PbGeSi6 in R3m by AM05 => formation energy per atom 0.17 eV atom⁻¹